[DFT-PBEsol] cubic ZrHf3O8 (P-43m): mean electron effective mass = 0.97 electron masses
[DFT-HSE06] ReSSe (F-43m): hole mass (harmonic mean over directions) = 0.489 m_e
[optB88-vdW] orthorhombic WRuN (Imma): density of states within about 0.2 eV of the Fermi level = 0.628 states/eV per atom
[DFT-HSE06] orthorhombic CdPb7Te8 (Pmmm): volume = 33.8 Å³ per atom
[r2SCAN+SOC] orthorhombic Cd3ZnLa6 (Amm2): theoretical band gap = 0.00 eV
[DFT-PBEsol] cubic CdPt4Ba (F-43m), +2% biaxial strain in the (001) plane, other dimensions held: lowest optical phonon at the zone centre (negative if imaginary) = 51.90 cm⁻¹
[optPBE-vdW] CuNiSn4 (R-3m): formation energy = -0.05 eV per atom
[DFT-r2SCAN] Hg2Zn3S2Te3 (Imm2), -2% uniaxial strain along [100]: volume = 27.0 Å³ per atom
[DFT (LDA)] tetragonal Mg2SrPAs (I4mm): theoretical smallest direct gap = 1.092 eV
[MS2] InAsO4 (I41/amd): hole mass (harmonic mean over directions) = 3.037 m_e
[MACE-MPA-0 (machine-learned potential)] monoclinic HgPb2SeS2 (C2/c): formation energy = -0.38 eV per atom
[r2SCAN+D3(BJ)] Cs2NaAlBrF5 (I4mm): mean electron effective mass = 0.49 electron masses